Simulation summary

- PuNi<sub>4</sub> (C2/m, no. 12): DFT (r2SCAN) E<sub>f</sub> -0.23 eV/atom
- Tb<sub>2</sub>Ni<sub>3</sub>B<sub>6</sub> (Cmmm, no. 65): DFT (r2SCAN) (remark: metallic, and in good metals electrons carry most of the heat) bulk modulus divided by modulus of rigidity 1.34, longitudinal wave velocity 7.00 km s⁻¹, speed of sound (transverse waves) 4.28 km s⁻¹, average speed of sound 4.72 km s⁻¹, Debye temperature T<sub>D</sub> 642 K, κ<sub>ph</sub>,min 1.8 W m⁻¹ K⁻¹
- SrZnOS (Pca2<sub>1</sub>, no. 29): r2SCAN shifted to the HSE06 gap a-axis refractive index at 589 nm 2.05, b-axis refractive index at 589 nm 2.11, n<sub>c</sub>(589 nm) 2.07
- Mg<sub>2</sub>Ir<sub>2</sub>B (Immm, no. 71): DFT (r2SCAN) Fermi-level density of states 0.22 per eV per atom